Formula & Space group & Functional & Remark & Result \\
\hline
AgInMn$_{2}$Se$_{4}$ & I-42m, tetragonal & r2SCAN+rVV10 & - & vibrational free energy (50 K) 24 meV/atom; vibrational free energy (100 K) 18 meV/atom; vibrational free energy (200 K) -8 meV/atom; vibrational free energy (298 K) -45 meV/atom; vibrational free energy (600 K) -203 meV/atom; vibrational free energy (1000 K) -471 meV/atom \\
Ba2PtIrN2 & Pmmm & PBEsol with spin–orbit coupling & - & superconducting temperature at other mu star (0.10) 0.00 K; superconducting temperature at other mu star (0.16) 0.00 K \\
Cl$_{4}$H$_{2}$O$_{2}$Rb$_{2}$Se & Cmc2$_{1}$, orthorhombic & r2SCAN & signs depend on the cell's orientation & piezoelectric stress coefficient (e15) 0.18 C/m²; piezoelectric stress coefficient (e24) 0.06 C/m²; piezoelectric stress coefficient (e31) 0.03 C/m²; piezoelectric stress coefficient (e32) 0.01 C/m²; piezoelectric stress coefficient (e33) 0.13 C/m² \\
AlO$_{4}$Ta & P2$_{1}$/c, monoclinic & r2SCAN & - & rms displacement along one axis at 298 K (Al) 0.065 Å; rms displacement along one axis at 298 K (Ta) 0.060 Å; rms displacement along one axis at 298 K (O) 0.068 Å \\